We ran GGA-PBEsol on MnPtNi₂ (P4/mmm, #123) (on the lattice of MnPtPd2) (remark: doubtful) and found that its magnetocrystalline anisotropy K per atom (K > 0 for an easy axis) is 0.210 meV atom⁻¹ and its volumetric magnetocrystalline anisotropy Kmc (positive for easy axis, negative for easy plane) is 2.355 MJ/m³.